DFT results

PBEsol, Reuss's bound at 300 K gives Th$_3$Si$_2$ [P4/mbm, no. 127] a B$_R$ (300 K, PBEsol) of 95 GPa.

r2SCAN+rVV10 gives Y$_2$MgTe$_4$ [P2/m, no. 10] a heat of formation of -1.5 eV/atom.

r²SCAN gives Al$_4$P$_2$S$_3$ [Cc, no. 9] a density of 2.29 g/cm3, a formation energy with respect to competing phases of 9 meV atom⁻¹ and an atomisation energy per atom of 4.35 eV/atom.

r2SCAN+rVV10 gives Ca$_5$Au$_4$Te$_3$ [P$\bar{3}$m1, no. 164] an energy width ΔE of the transparent range above the lowest plasmon resonance of 0.00 eV, a spectral width of the hyperbolic region of 0.35 eV, a metric chroma (C*) of 16, a lightness L* of 62, a redness (a*) of 12 and a CIE b* of 11.